Calculated properties

WTaTe4 [R3m] | TM | near-Fermi-level density of states (DOS, window half-width ≈ 0.2 eV): 0.514 states/eV per atom